Computed values

| Crystal | Case | Method | Remark | Transition level above valence band of Si0.75Ge0.25 (0/-1) [eV] | Transition level above valence band of Si0.75Ge0.25 (0/-2) [eV] | Transition level above valence band of Si0.75Ge0.25 (-1/-2) [eV] |
|---|---|---|---|---|---|---|
| Si_2Ge≡Ge• dangling bond with added F, near the SiO2/relaxed Si0.75Ge0.25(001) interface | Si0.75Ge0.25 side of interface 1, d = 0.9 Å | TASK | one site in one model; one charge is only metastable; a lower structure may be missing; the passivant doesn't stay bonded at the defect; the defect moves or rebonds away from this site; the same calculation in HSE06 missed its lab check | 1.62 | 1.48 | 1.34 |